Relaxed structures from a DFT study of the etch step *Al + *OH + HF(g) + H2O(g) → *Al-F + H2O(g) + H2O(g) (HF turning OH into H2O, with H2O as the proton's relay) on hydroxylated α-Al2O3(1-102), with 4.1 terminal OH and 4.1 bridging OH per nm²

They can include metastable forms, forms that only their symmetry keeps from distorting, and reference structures, such as a clean host or a free molecule. Many lattices were held, and may come from another functional. Learned potentials proposed many of the starting structures, and made any amorphous part.

A slab (60 Al, 1 F, 23 H and 101 O atoms), relaxed in r2SCAN+rVV10 with the first 65 atoms held:
185
Lattice="10.7983 0 0 0.6738 11.2722 0 0 0 30" pbc="T T F"
H 9.309 0.597 6
H 5.128 2.852 6.002
H 0.938 5.106 6
H 7.551 7.364 6.001
H 3.372 9.616 6.002
O 9.184 0.006 6.743
O 5 2.26 6.744
O 0.815 4.515 6.743
O 7.428 6.771 6.744
O 3.245 9.024 6.744
H 6.199 1.309 7.363
H 2.016 3.564 7.362
H 8.631 5.818 7.363
H 4.444 8.073 7.362
H 11.059 10.328 7.363
O 6.59 0.655 8.027
O 2.406 2.909 8.026
O 9.019 5.164 8.027
O 4.834 7.418 8.027
O 0.65 9.673 8.026
O 1.939 0.255 8.116
O 8.552 2.51 8.116
O 4.368 4.764 8.116
O 10.981 7.018 8.116
O 6.796 9.273 8.116
Al 8.48 0.653 8.254
Al 4.296 2.907 8.255
Al 10.91 5.162 8.255
Al 6.725 7.416 8.255
Al 2.541 9.671 8.255
Al 1.013 1.689 8.575
Al 7.627 3.944 8.575
Al 3.443 6.198 8.575
Al 10.056 8.452 8.575
Al 5.872 10.707 8.576
O 10.252 0.896 9.113
O 4.387 1.123 9.067
O 6.068 3.15 9.114
O 0.202 3.378 9.067
O 1.883 5.405 9.114
O 6.816 5.633 9.067
O 8.497 7.659 9.114
O 2.631 7.887 9.067
O 4.312 9.914 9.114
O 9.245 10.141 9.067
Al 2.867 0.288 9.807
Al 9.481 2.543 9.807
Al 5.297 4.797 9.807
Al 1.112 7.052 9.807
Al 7.726 9.306 9.807
Al 6.195 1.466 9.877
Al 2.01 3.721 9.877
Al 8.624 5.976 9.878
Al 4.439 8.23 9.877
Al 11.053 10.484 9.877
O 7.992 1.322 10.22
O 1.82 1.793 10.235
O 3.807 3.576 10.22
O 8.433 4.047 10.235
O 10.421 5.831 10.22
O 4.249 6.301 10.235
O 6.236 8.085 10.22
O 10.862 8.556 10.235
O 2.051 10.34 10.22
O 6.678 10.811 10.236
O 10.093 2.155 11.534
O 5.906 4.407 11.541
O 1.73 6.663 11.537
O 8.338 8.919 11.536
O 4.157 11.172 11.537
O 5.491 1.721 11.562
O 1.308 3.978 11.556
O 7.918 6.23 11.556
O 3.739 8.482 11.559
O 10.35 10.739 11.555
Al 8.586 0.925 11.899
Al 1.105 2.061 11.927
Al 4.406 3.187 11.905
Al 7.712 4.317 11.93
Al 11.016 5.436 11.901
Al 3.542 6.567 11.934
Al 6.829 7.687 11.902
Al 10.148 8.821 11.928
Al 2.652 9.94 11.899
Al 5.966 11.076 11.929
O 7.094 0.096 12.633
O 1.234 0.347 12.605
O 2.912 2.35 12.625
O 7.842 2.601 12.608
O 9.522 4.605 12.623
O 3.664 4.857 12.621
O 5.342 6.855 12.636
O 10.275 7.11 12.604
O 1.16 9.112 12.626
O 6.087 9.365 12.61
Al 3.039 0.637 13.301
Al 6.349 1.775 13.336
Al 9.647 2.896 13.298
Al 2.168 4.026 13.332
Al 5.465 5.148 13.342
Al 8.781 6.28 13.333
Al 1.294 7.397 13.303
Al 4.597 8.526 13.347
Al 7.894 9.649 13.305
Al 11.215 10.785 13.327
O 4.846 0.548 13.711
O 9.452 0.973 13.668
O 0.658 2.794 13.691
O 5.263 3.228 13.695
O 7.275 5.051 13.705
O 1.077 5.483 13.674
O 3.102 7.298 13.71
O 7.691 7.738 13.675
O 9.706 9.562 13.692
O 3.512 9.992 13.678
O 2.328 0.902 14.993
O 6.957 1.376 15.026
O 8.929 3.158 14.992
O 2.756 3.628 15.012
O 9.374 5.888 15.01
O 0.568 7.671 14.985
O 5.199 8.139 15.03
O 7.177 9.924 14.995
O 1.011 10.398 15.013
O 4.788 5.401 15.058
Al 8.778 1.225 15.345
Al 0.363 5.754 15.346
Al 5.444 0.124 15.428
Al 1.273 2.397 15.41
Al 4.567 3.527 15.383
Al 7.873 4.677 15.439
Al 6.993 7.979 15.363
Al 10.318 9.167 15.419
Al 2.807 10.241 15.356
Al 3.741 6.885 15.457
O 0.493 4.056 16.098
O 7.132 6.314 16.142
O 8.798 8.344 16.135
O 2.936 8.565 16.12
O 9.551 10.818 16.113
O 10.556 1.57 16.152
O 4.698 1.812 16.174
O 6.372 3.79 16.19
O 2.177 6.083 16.157
O 4.611 10.593 16.169
Al 9.739 3.268 16.642
Al 1.379 7.77 16.64
Al 7.994 10.014 16.648
Al 3.118 1.006 16.653
Al 6.516 2.011 16.841
Al 2.211 4.305 16.93
Al 5.631 5.515 16.896
Al 8.891 6.569 16.985
Al 4.704 8.8 16.982
Al 11.324 11.05 16.963
O 6.399 0.186 17.117
O 2.182 2.437 17.111
O 8.819 4.698 17.116
O 4.609 6.964 17.142
O 11.246 9.2 17.108
O 8.372 2.032 17.196
O 4.074 4.282 17.175
O 10.783 6.55 17.185
O 6.601 8.809 17.207
O 2.41 11.057 17.2
H 8.777 1.366 17.853
H 4.25 3.637 17.874
H 0.376 5.896 17.856
H 7.028 8.175 17.884
H 2.814 10.401 17.865
O 9.935 0.436 18.473
O 1.552 4.935 18.475
O 8.272 7.327 18.475
O 3.999 9.483 18.485
O 5.981 2.603 18.573
O 6.164 5.082 18.627
H 6.12 3.643 18.723
H 1.302 4.315 19.163
H 3.837 8.898 19.228
H 10.473 11.103 19.205
H 6.277 2.099 19.337
H 5.58 5.532 19.25
H 8.295 6.828 19.297
H 7.493 5.036 19.447
F 8.155 5.022 20.155

A slab (60 Al, 1 F, 23 H and 101 O atoms), relaxed in r2SCAN+rVV10 with the first 65 atoms held:
185
Lattice="10.7983 0 0 0.6738 11.2722 0 0 0 30" pbc="T T F"
H 9.309 0.597 6
H 5.128 2.852 6.002
H 0.938 5.106 6
H 7.551 7.364 6.001
H 3.372 9.616 6.002
O 9.184 0.006 6.743
O 5 2.26 6.744
O 0.815 4.515 6.743
O 7.428 6.771 6.744
O 3.245 9.024 6.744
H 6.199 1.309 7.363
H 2.016 3.564 7.362
H 8.631 5.818 7.363
H 4.444 8.073 7.362
H 11.059 10.328 7.363
O 6.59 0.655 8.027
O 2.406 2.909 8.026
O 9.019 5.164 8.027
O 4.834 7.418 8.027
O 0.65 9.673 8.026
O 1.939 0.255 8.116
O 8.552 2.51 8.116
O 4.368 4.764 8.116
O 10.981 7.018 8.116
O 6.796 9.273 8.116
Al 8.48 0.653 8.254
Al 4.296 2.907 8.255
Al 10.91 5.162 8.255
Al 6.725 7.416 8.255
Al 2.541 9.671 8.255
Al 1.013 1.689 8.575
Al 7.627 3.944 8.575
Al 3.443 6.198 8.575
Al 10.056 8.452 8.575
Al 5.872 10.707 8.576
O 10.252 0.896 9.113
O 4.387 1.123 9.067
O 6.068 3.15 9.114
O 0.202 3.378 9.067
O 1.883 5.405 9.114
O 6.816 5.633 9.067
O 8.497 7.659 9.114
O 2.631 7.887 9.067
O 4.312 9.914 9.114
O 9.245 10.141 9.067
Al 2.867 0.288 9.807
Al 9.481 2.543 9.807
Al 5.297 4.797 9.807
Al 1.112 7.052 9.807
Al 7.726 9.306 9.807
Al 6.195 1.466 9.877
Al 2.01 3.721 9.877
Al 8.624 5.976 9.878
Al 4.439 8.23 9.877
Al 11.053 10.484 9.877
O 7.992 1.322 10.22
O 1.82 1.793 10.235
O 3.807 3.576 10.22
O 8.433 4.047 10.235
O 10.421 5.831 10.22
O 4.249 6.301 10.235
O 6.236 8.085 10.22
O 10.862 8.556 10.235
O 2.051 10.34 10.22
O 6.678 10.811 10.236
O 10.093 2.156 11.535
O 5.906 4.407 11.542
O 1.73 6.662 11.537
O 8.339 8.918 11.534
O 4.157 11.173 11.536
O 5.491 1.723 11.562
O 1.309 3.977 11.557
O 7.918 6.228 11.557
O 3.738 8.482 11.558
O 10.35 10.741 11.555
Al 8.586 0.927 11.9
Al 1.104 2.062 11.927
Al 4.406 3.187 11.905
Al 7.713 4.316 11.93
Al 11.016 5.434 11.9
Al 3.541 6.565 11.933
Al 6.83 7.685 11.901
Al 10.149 8.821 11.928
Al 2.65 9.941 11.899
Al 5.966 11.077 11.929
O 7.094 0.097 12.632
O 1.233 0.348 12.604
O 2.913 2.352 12.628
O 7.842 2.602 12.61
O 9.523 4.605 12.626
O 3.665 4.856 12.623
O 5.342 6.853 12.636
O 10.275 7.109 12.605
O 1.159 9.111 12.624
O 6.088 9.364 12.606
Al 3.038 0.637 13.299
Al 6.35 1.775 13.339
Al 9.646 2.896 13.304
Al 2.17 4.025 13.337
Al 5.466 5.146 13.341
Al 8.783 6.277 13.336
Al 1.291 7.397 13.302
Al 4.596 8.529 13.34
Al 7.896 9.648 13.299
Al 11.213 10.788 13.326
O 4.847 0.545 13.705
O 9.45 0.976 13.673
O 0.659 2.797 13.695
O 5.266 3.23 13.7
O 7.276 5.049 13.709
O 1.079 5.482 13.675
O 3.099 7.297 13.706
O 7.693 7.735 13.671
O 9.707 9.561 13.691
O 3.51 9.993 13.675
O 2.322 0.903 14.989
O 6.954 1.381 15.029
O 8.928 3.162 14.998
O 2.759 3.63 15.02
O 9.378 5.889 15.017
O 0.569 7.67 14.985
O 5.196 8.141 15.021
O 7.179 9.917 14.984
O 1.008 10.398 15.009
O 4.786 5.4 15.057
Al 5.447 0.124 15.422
Al 8.77 1.228 15.353
Al 1.268 2.4 15.418
Al 4.568 3.519 15.389
Al 7.873 4.673 15.447
Al 0.372 5.748 15.351
Al 3.73 6.891 15.446
Al 6.99 7.979 15.354
Al 10.324 9.171 15.417
Al 2.802 10.244 15.35
O 0.495 4.054 16.111
O 7.128 6.314 16.129
O 8.806 8.342 16.138
O 2.93 8.571 16.112
O 9.551 10.817 16.114
O 10.552 1.572 16.154
O 4.694 1.804 16.153
O 6.372 3.801 16.23
O 2.179 6.079 16.157
O 4.608 10.592 16.16
Al 3.117 1.006 16.643
Al 1.38 7.771 16.639
Al 7.996 10.005 16.636
Al 9.735 3.268 16.654
Al 6.501 2.006 16.875
Al 2.229 4.297 16.946
Al 5.612 5.526 16.856
Al 8.9 6.569 16.966
Al 4.702 8.806 16.964
Al 11.319 11.054 16.971
O 6.388 0.16 17.099
O 2.185 2.434 17.114
O 8.82 4.705 17.123
O 4.589 6.972 17.123
O 11.249 9.203 17.108
O 8.362 2.035 17.199
O 4.101 4.278 17.197
O 10.789 6.552 17.185
O 6.603 8.795 17.193
O 2.409 11.058 17.196
H 8.766 1.381 17.869
H 4.352 3.641 17.889
H 0.377 5.901 17.859
H 7.042 8.154 17.856
H 2.813 10.404 17.859
O 9.942 0.453 18.473
O 1.563 4.937 18.483
O 8.291 7.307 18.476
O 4.016 9.485 18.48
O 5.879 2.34 18.6
O 6.094 5.443 18.666
H 5.704 1.479 18.999
H 1.348 4.317 19.183
H 6.614 4.738 19.237
H 5.41 5.863 19.198
H 8.041 6.695 19.172
H 3.841 8.893 19.214
H 10.488 11.161 19.237
H 6.557 2.969 19.337
F 7.159 3.725 19.965

A slab (60 Al, 1 F, 23 H and 101 O atoms), relaxed in r2SCAN+rVV10 with the first 65 atoms held:
185
Lattice="10.7983 0 0 0.6738 11.2722 0 0 0 30" pbc="T T F"
H 9.309 0.597 6
H 5.128 2.852 6.002
H 0.938 5.106 6
H 7.551 7.364 6.001
H 3.372 9.616 6.002
O 9.184 0.006 6.743
O 5 2.26 6.744
O 0.815 4.515 6.743
O 7.428 6.771 6.744
O 3.245 9.024 6.744
H 6.199 1.309 7.363
H 2.016 3.564 7.362
H 8.631 5.818 7.363
H 4.444 8.073 7.362
H 11.059 10.328 7.363
O 6.59 0.655 8.027
O 2.406 2.909 8.026
O 9.019 5.164 8.027
O 4.834 7.418 8.027
O 0.65 9.673 8.026
O 1.939 0.255 8.116
O 8.552 2.51 8.116
O 4.368 4.764 8.116
O 10.981 7.018 8.116
O 6.796 9.273 8.116
Al 8.48 0.653 8.254
Al 4.296 2.907 8.255
Al 10.91 5.162 8.255
Al 6.725 7.416 8.255
Al 2.541 9.671 8.255
Al 1.013 1.689 8.575
Al 7.627 3.944 8.575
Al 3.443 6.198 8.575
Al 10.056 8.452 8.575
Al 5.872 10.707 8.576
O 10.252 0.896 9.113
O 4.387 1.123 9.067
O 6.068 3.15 9.114
O 0.202 3.378 9.067
O 1.883 5.405 9.114
O 6.816 5.633 9.067
O 8.497 7.659 9.114
O 2.631 7.887 9.067
O 4.312 9.914 9.114
O 9.245 10.141 9.067
Al 2.867 0.288 9.807
Al 9.481 2.543 9.807
Al 5.297 4.797 9.807
Al 1.112 7.052 9.807
Al 7.726 9.306 9.807
Al 6.195 1.466 9.877
Al 2.01 3.721 9.877
Al 8.624 5.976 9.878
Al 4.439 8.23 9.877
Al 11.053 10.484 9.877
O 7.992 1.322 10.22
O 1.82 1.793 10.235
O 3.807 3.576 10.22
O 8.433 4.047 10.235
O 10.421 5.831 10.22
O 4.249 6.301 10.235
O 6.236 8.085 10.22
O 10.862 8.556 10.235
O 2.051 10.34 10.22
O 6.678 10.811 10.236
O 10.093 2.159 11.536
O 5.905 4.405 11.543
O 1.729 6.663 11.536
O 8.341 8.917 11.533
O 4.157 11.174 11.536
O 5.491 1.723 11.562
O 1.309 3.977 11.557
O 7.918 6.226 11.557
O 3.738 8.483 11.557
O 10.351 10.743 11.554
Al 8.586 0.928 11.9
Al 1.106 2.065 11.928
Al 4.406 3.187 11.907
Al 7.711 4.317 11.929
Al 11.017 5.435 11.901
Al 3.54 6.566 11.933
Al 6.829 7.682 11.901
Al 10.15 8.821 11.928
Al 2.651 9.943 11.899
Al 5.966 11.077 11.929
O 7.095 0.097 12.63
O 1.234 0.351 12.603
O 2.912 2.352 12.628
O 7.843 2.604 12.612
O 9.522 4.608 12.631
O 3.664 4.857 12.623
O 5.341 6.851 12.633
O 10.274 7.109 12.608
O 1.159 9.112 12.623
O 6.088 9.363 12.602
Al 3.038 0.639 13.301
Al 6.347 1.777 13.34
Al 9.649 2.898 13.304
Al 2.173 4.026 13.341
Al 5.46 5.143 13.344
Al 8.783 6.275 13.34
Al 1.292 7.398 13.302
Al 4.595 8.53 13.335
Al 7.898 9.648 13.294
Al 11.215 10.79 13.324
O 4.847 0.546 13.708
O 9.453 0.979 13.671
O 0.661 2.8 13.698
O 5.262 3.229 13.707
O 7.274 5.048 13.706
O 1.077 5.483 13.674
O 3.098 7.3 13.703
O 7.693 7.732 13.67
O 9.709 9.564 13.687
O 3.511 9.995 13.673
O 2.33 0.907 14.993
O 6.958 1.373 15.026
O 8.929 3.17 15.001
O 2.765 3.637 15.025
O 9.372 5.878 15.036
O 0.565 7.672 14.984
O 5.193 8.141 15.011
O 7.18 9.914 14.974
O 1.013 10.401 15.008
O 4.788 5.404 15.06
Al 8.777 1.226 15.349
Al 6.979 7.979 15.347
Al 5.446 0.115 15.421
Al 1.277 2.405 15.422
Al 4.573 3.517 15.417
Al 7.854 4.665 15.437
Al 0.379 5.753 15.35
Al 3.73 6.901 15.448
Al 10.331 9.174 15.411
Al 2.808 10.249 15.353
O 0.488 4.064 16.11
O 2.17 6.093 16.145
O 7.125 6.309 16.122
O 8.81 8.341 16.126
O 2.93 8.577 16.116
O 9.556 10.815 16.105
O 10.559 1.573 16.151
O 4.703 1.801 16.182
O 6.371 3.773 16.208
O 4.608 10.592 16.16
Al 1.38 7.773 16.642
Al 8.004 9.995 16.62
Al 3.118 1.014 16.657
Al 9.741 3.268 16.651
Al 6.513 1.992 16.859
Al 2.235 4.312 16.945
Al 5.589 5.546 16.855
Al 8.904 6.584 16.946
Al 4.704 8.816 16.978
Al 11.324 11.055 16.968
O 6.401 0.145 17.09
O 2.185 2.444 17.107
O 4.598 6.992 17.125
O 11.248 9.204 17.106
O 8.377 2.027 17.181
O 4.094 4.334 17.205
O 8.783 4.692 17.167
O 10.779 6.552 17.187
O 6.607 8.796 17.176
O 2.411 11.063 17.202
H 7.051 8.158 17.842
H 8.773 1.372 17.855
H 0.366 5.907 17.871
H 2.815 10.41 17.868
H 4.222 3.961 18.124
H 7.247 4.773 18.363
O 9.93 0.444 18.47
O 1.537 4.955 18.46
O 6.39 5.228 18.545
O 8.278 7.325 18.455
O 4.025 9.505 18.487
O 6.109 2.141 18.685
H 5.98 1.228 18.974
H 5.439 2.797 19.186
H 5.794 4.679 19.152
H 7.962 6.767 19.167
H 3.894 8.92 19.236
H 10.473 11.136 19.221
H 1.557 4.441 19.268
F 4.685 3.772 19.62

A slab (60 Al, 1 F, 23 H and 101 O atoms), relaxed in r2SCAN+rVV10 with the first 65 atoms held:
185
Lattice="10.7983 0 0 0.6738 11.2722 0 0 0 30" pbc="T T F"
H 9.309 0.597 6
H 5.128 2.852 6.002
H 0.938 5.106 6
H 7.551 7.364 6.001
H 3.372 9.616 6.002
O 9.184 0.006 6.743
O 5 2.26 6.744
O 0.815 4.515 6.743
O 7.428 6.771 6.744
O 3.245 9.024 6.744
H 6.199 1.309 7.363
H 2.016 3.564 7.362
H 8.631 5.818 7.363
H 4.444 8.073 7.362
H 11.059 10.328 7.363
O 6.59 0.655 8.027
O 2.406 2.909 8.026
O 9.019 5.164 8.027
O 4.834 7.418 8.027
O 0.65 9.673 8.026
O 1.939 0.255 8.116
O 8.552 2.51 8.116
O 4.368 4.764 8.116
O 10.981 7.018 8.116
O 6.796 9.273 8.116
Al 8.48 0.653 8.254
Al 4.296 2.907 8.255
Al 10.91 5.162 8.255
Al 6.725 7.416 8.255
Al 2.541 9.671 8.255
Al 1.013 1.689 8.575
Al 7.627 3.944 8.575
Al 3.443 6.198 8.575
Al 10.056 8.452 8.575
Al 5.872 10.707 8.576
O 10.252 0.896 9.113
O 4.387 1.123 9.067
O 6.068 3.15 9.114
O 0.202 3.378 9.067
O 1.883 5.405 9.114
O 6.816 5.633 9.067
O 8.497 7.659 9.114
O 2.631 7.887 9.067
O 4.312 9.914 9.114
O 9.245 10.141 9.067
Al 2.867 0.288 9.807
Al 9.481 2.543 9.807
Al 5.297 4.797 9.807
Al 1.112 7.052 9.807
Al 7.726 9.306 9.807
Al 6.195 1.466 9.877
Al 2.01 3.721 9.877
Al 8.624 5.976 9.878
Al 4.439 8.23 9.877
Al 11.053 10.484 9.877
O 7.992 1.322 10.22
O 1.82 1.793 10.235
O 3.807 3.576 10.22
O 8.433 4.047 10.235
O 10.421 5.831 10.22
O 4.249 6.301 10.235
O 6.236 8.085 10.22
O 10.862 8.556 10.235
O 2.051 10.34 10.22
O 6.678 10.811 10.236
O 10.097 2.158 11.536
O 5.906 4.409 11.536
O 1.729 6.663 11.537
O 8.34 8.919 11.534
O 4.151 11.172 11.538
O 5.49 1.72 11.557
O 1.309 3.975 11.559
O 7.921 6.23 11.554
O 3.736 8.482 11.56
O 10.353 10.743 11.555
Al 8.587 0.927 11.899
Al 1.11 2.061 11.931
Al 4.404 3.182 11.904
Al 7.712 4.315 11.926
Al 11.02 5.434 11.9
Al 3.54 6.567 11.932
Al 6.827 7.685 11.9
Al 10.15 8.824 11.928
Al 2.655 9.948 11.903
Al 5.957 11.077 11.928
O 7.094 0.097 12.627
O 1.235 0.352 12.617
O 2.912 2.348 12.634
O 7.845 2.603 12.61
O 9.526 4.607 12.63
O 3.661 4.857 12.619
O 5.34 6.854 12.635
O 10.276 7.111 12.608
O 1.16 9.114 12.624
O 6.085 9.362 12.606
Al 3.033 0.64 13.335
Al 6.349 1.769 13.334
Al 9.657 2.895 13.301
Al 2.169 4.021 13.342
Al 5.458 5.144 13.331
Al 8.785 6.279 13.329
Al 1.294 7.4 13.3
Al 4.59 8.531 13.343
Al 7.894 9.653 13.295
Al 11.219 10.789 13.33
O 4.845 0.543 13.702
O 9.452 0.978 13.671
O 0.666 2.793 13.707
O 5.262 3.227 13.677
O 7.275 5.054 13.688
O 1.079 5.483 13.673
O 3.098 7.299 13.713
O 7.695 7.734 13.668
O 9.706 9.564 13.688
O 3.508 9.993 13.684
O 2.352 0.895 15.049
O 6.956 1.371 15.018
O 8.929 3.171 14.997
O 2.762 3.64 15.024
O 9.373 5.88 15.032
O 0.57 7.666 14.985
O 5.193 8.128 15.022
O 7.17 9.918 14.976
O 1.011 10.397 15.014
O 4.783 5.395 15.051
Al 8.761 1.23 15.34
Al 0.382 5.746 15.346
Al 6.987 7.981 15.343
Al 5.413 0.125 15.425
Al 1.303 2.379 15.441
Al 4.57 3.501 15.368
Al 7.855 4.664 15.401
Al 10.329 9.172 15.406
Al 2.826 10.275 15.381
Al 3.734 6.88 15.452
O 4.695 1.808 16.141
O 6.376 3.778 16.133
O 0.478 4.069 16.115
O 7.134 6.307 16.111
O 8.81 8.345 16.121
O 9.544 10.82 16.101
O 10.542 1.574 16.157
O 2.181 6.081 16.16
O 2.938 8.569 16.152
O 4.606 10.549 16.163
Al 9.738 3.259 16.642
Al 1.378 7.772 16.641
Al 7.987 10.017 16.62
Al 5.618 5.504 16.847
Al 3.163 1.014 16.862
Al 6.488 2.006 16.857
Al 8.912 6.599 16.919
Al 4.726 8.786 16.94
Al 2.228 4.307 16.951
Al 11.287 11.056 16.952
O 6.384 0.167 17.098
O 2.16 2.469 17.118
O 4.625 6.952 17.133
O 11.232 9.198 17.106
O 8.351 2.048 17.203
O 4.122 4.285 17.217
O 8.781 4.697 17.165
O 10.781 6.551 17.183
O 6.62 8.791 17.175
O 2.358 11.047 17.206
H 7.059 8.147 17.838
H 8.744 1.379 17.864
H 4.341 3.607 17.877
H 0.374 5.902 17.861
H 2.645 10.39 17.877
H 7.489 4.823 18.101
O 8.26 7.287 18.445
O 9.907 0.433 18.469
F 5.899 2.478 18.47
O 1.552 4.968 18.479
O 6.55 5.023 18.47
O 4.151 9.434 18.539
O 3.84 0.677 18.597
H 4.749 1.009 18.712
H 4.515 10.938 18.742
H 6.256 4.131 18.758
H 1.399 4.362 19.206
H 7.981 6.712 19.16
H 10.419 11.105 19.199
H 4.117 8.815 19.273

A slab (60 Al, 1 F, 23 H and 101 O atoms), relaxed in r2SCAN+rVV10 with the first 65 atoms held:
185
Lattice="10.7983 0 0 0.6738 11.2722 0 0 0 30" pbc="T T F"
H 9.309 0.597 6
H 5.128 2.852 6.002
H 0.938 5.106 6
H 7.551 7.364 6.001
H 3.372 9.616 6.002
O 9.184 0.006 6.743
O 5 2.26 6.744
O 0.815 4.515 6.743
O 7.428 6.771 6.744
O 3.245 9.024 6.744
H 6.199 1.309 7.363
H 2.016 3.564 7.362
H 8.631 5.818 7.363
H 4.444 8.073 7.362
H 11.059 10.328 7.363
O 6.59 0.655 8.027
O 2.406 2.909 8.026
O 9.019 5.164 8.027
O 4.834 7.418 8.027
O 0.65 9.673 8.026
O 1.939 0.255 8.116
O 8.552 2.51 8.116
O 4.368 4.764 8.116
O 10.981 7.018 8.116
O 6.796 9.273 8.116
Al 8.48 0.653 8.254
Al 4.296 2.907 8.255
Al 10.91 5.162 8.255
Al 6.725 7.416 8.255
Al 2.541 9.671 8.255
Al 1.013 1.689 8.575
Al 7.627 3.944 8.575
Al 3.443 6.198 8.575
Al 10.056 8.452 8.575
Al 5.872 10.707 8.576
O 10.252 0.896 9.113
O 4.387 1.123 9.067
O 6.068 3.15 9.114
O 0.202 3.378 9.067
O 1.883 5.405 9.114
O 6.816 5.633 9.067
O 8.497 7.659 9.114
O 2.631 7.887 9.067
O 4.312 9.914 9.114
O 9.245 10.141 9.067
Al 2.867 0.288 9.807
Al 9.481 2.543 9.807
Al 5.297 4.797 9.807
Al 1.112 7.052 9.807
Al 7.726 9.306 9.807
Al 6.195 1.466 9.877
Al 2.01 3.721 9.877
Al 8.624 5.976 9.878
Al 4.439 8.23 9.877
Al 11.053 10.484 9.877
O 7.992 1.322 10.22
O 1.82 1.793 10.235
O 3.807 3.576 10.22
O 8.433 4.047 10.235
O 10.421 5.831 10.22
O 4.249 6.301 10.235
O 6.236 8.085 10.22
O 10.862 8.556 10.235
O 2.051 10.34 10.22
O 6.678 10.811 10.236
O 10.094 2.156 11.535
O 5.907 4.41 11.54
O 1.728 6.664 11.537
O 8.339 8.915 11.537
O 4.157 11.172 11.535
O 5.492 1.722 11.559
O 1.309 3.978 11.556
O 7.921 6.229 11.559
O 3.738 8.483 11.558
O 10.35 10.739 11.556
Al 8.584 0.924 11.9
Al 1.107 2.062 11.928
Al 4.408 3.186 11.904
Al 7.712 4.317 11.928
Al 11.017 5.435 11.901
Al 3.54 6.568 11.932
Al 6.831 7.686 11.901
Al 10.149 8.82 11.93
Al 2.649 9.942 11.9
Al 5.966 11.077 11.93
O 7.094 0.092 12.627
O 1.232 0.348 12.605
O 2.913 2.351 12.625
O 7.843 2.603 12.606
O 9.524 4.607 12.633
O 3.664 4.859 12.618
O 5.343 6.856 12.634
O 10.274 7.108 12.612
O 1.157 9.112 12.627
O 6.09 9.363 12.608
Al 3.042 0.637 13.299
Al 6.349 1.774 13.337
Al 9.65 2.89 13.298
Al 2.175 4.025 13.336
Al 5.461 5.148 13.339
Al 8.783 6.275 13.342
Al 1.291 7.398 13.304
Al 4.597 8.532 13.338
Al 7.895 9.65 13.305
Al 11.213 10.789 13.329
O 4.847 0.544 13.702
O 9.447 0.973 13.671
O 0.663 2.796 13.692
O 5.264 3.232 13.688
O 7.276 5.054 13.704
O 1.08 5.482 13.675
O 3.098 7.299 13.705
O 7.697 7.734 13.683
O 9.705 9.56 13.698
O 3.51 9.993 13.673
O 2.329 0.901 14.991
O 6.949 1.366 15.015
O 8.928 3.16 14.987
O 2.769 3.63 15.018
O 9.375 5.883 15.042
O 0.564 7.665 14.992
O 5.197 8.147 15.015
O 7.179 9.917 14.997
O 1.009 10.394 15.013
O 4.786 5.407 15.052
Al 8.746 1.22 15.347
Al 5.456 0.151 15.431
Al 1.289 2.399 15.41
Al 4.583 3.518 15.388
Al 7.844 4.644 15.429
Al 0.39 5.742 15.352
Al 3.736 6.893 15.444
Al 6.981 7.982 15.357
Al 10.326 9.173 15.422
Al 2.806 10.251 15.35
O 10.563 1.565 16.135
O 0.503 4.05 16.099
O 7.137 6.314 16.147
O 2.926 8.574 16.107
O 9.555 10.815 16.115
O 4.693 1.803 16.151
O 6.37 3.792 16.173
O 2.179 6.08 16.163
O 8.804 8.345 16.168
O 4.613 10.594 16.164
Al 9.767 3.224 16.615
Al 1.382 7.769 16.646
Al 7.995 10.028 16.641
Al 3.127 1.006 16.655
Al 5.589 5.525 16.88
Al 8.912 6.559 16.908
Al 6.477 2.032 16.96
Al 2.247 4.29 16.962
Al 4.679 8.817 16.966
Al 11.326 11.055 16.969
O 6.396 0.181 17.117
O 2.185 2.433 17.111
O 8.837 4.663 17.123
O 4.598 6.987 17.111
O 11.247 9.198 17.115
O 8.371 2.031 17.18
O 4.117 4.278 17.208
O 10.78 6.551 17.206
O 6.591 8.814 17.206
O 2.412 11.057 17.198
H 8.763 1.396 17.869
H 4.426 3.638 17.893
H 0.398 5.876 17.863
H 6.939 8.179 17.882
H 2.812 10.401 17.865
O 9.943 0.455 18.462
O 5.885 2.674 18.537
O 1.52 4.945 18.466
O 8.175 7.01 18.505
O 3.993 9.48 18.483
H 8.716 4.38 18.574
O 6.229 5.269 18.611
H 6.356 4.302 18.821
H 7.051 5.811 18.794
H 1.278 4.349 19.178
H 3.854 8.879 19.218
H 5.89 2.083 19.293
H 8.744 7.139 19.268
H 10.619 11.255 19.294
F 8.785 4.146 19.528
